## bare W(110), I atom (bonded to 3 W of the surface) of reacted TiI4 (split into I3Ti (on W) and I (on W)), coverage 0.88 per nm²
r²SCAN on r²SCAN+rVV10 geometries results
remark: other products may be lower
Bader charge on I in the ground state: -0.48 e
Bader charge of I with the core hole (hole charge included): -0.13 e
increase in the adsorbate's Bader electron population with the core hole (an overestimate of the charge transfer): 0.74

## α-cristobalite SiO2(101) with 4.9 single silanols per nm², I atom (bonded to In; accepting an H bond from O; one of 3 alike) of intact adsorbed InI3, coverage 0.61 per nm²
r²SCAN on r²SCAN+rVV10 geometries results
Bader charge on I in the ground state: -0.43 e
Bader charge of I with the core hole (hole charge included): 0.19 e
increase in the adsorbate's Bader electron population with the core hole (an overestimate of the charge transfer): 0.09
initial-state ΔBE(I 3d5/2) range across like atoms (max − min): 0.23 eV

## bare Ir(111), I atom (bonded to Ti, and to Ir of the surface) of intact adsorbed TiI4, coverage 0.98 per nm²
r²SCAN on r²SCAN+rVV10 geometries results
remark: partly dissociated, with a bond stretched by over 18%; at best metastable, as a reacted form is lower
Bader charge on I in the ground state: -0.35 e
Bader charge of I with the core hole (hole charge included): 0.02 e
increase in the adsorbate's Bader electron population with the core hole (an overestimate of the charge transfer): 0.79